Task: estimate the PBE result for a freestanding sheet of TiS₂ (titanium sulfide).
Answer: ionization potential 5.75 eV

Q: What does SevenNet-l3i5+D3(BJ) (machine-learned potential) give for TaNbP2 (Imm2) (remark: without LO-TO splitting)?
A: The highest phonon wavenumber at q = 0 (without LO–TO splitting) is 342 cm-1.

Task: estimate the PET-MAD-S 1.6 (machine-learned potential) result for Cu2In2SSe3 (C2).
Answer: incompressibility 61 GPa

Q: What does r2SCAN+rVV10 give for a freestanding sheet of Sc₂Ge₂Se₅ (biaxial in-plane strain ε = +1%)?
A: The E_vac − E_CBM is 4.91 eV.